[TM] monoclinic AlInB₆N₆P₂ (C2) (remark: doubtful: it includes the strain energy of another functional's geometry): mixing energy relative to AlB₃N₃P and InB₃N₃P in the Imm2 structure = -14.05 meV atom⁻¹